Compound, Case, Theory, Remark, Result
transition state for C penetration into the Al-terminated Al₃Ta(110) surface, "1.4 C atoms per nm², between the lowest-energy site up to 2.15 Å below the surface and the lowest-energy site 2.15–5 Å below it", rev-vdW-DF2, "a whole plane shifted sideways, so it may depend on the slab's size", height of C above the clean surface's top atoms -4.56 Å; distance from C to the nearest Al 1.85 Å; distance from C to the nearest Ta 2.32 Å; Bader charge of C -2.65 e
subsurface interstitial C under the Si-terminated ZrSi2(021) surface, "axes c < a < b, 1.6 C atoms/nm², most stable site 2.58 to 5.16 Å deep", rev-vdW-DF2, -, height of C above the clean surface's top atoms -4.42 Å; distance from C to the nearest Si 1.92 Å; distance from C to the nearest Zr 2.12 Å; Bader charge of C -2.26 e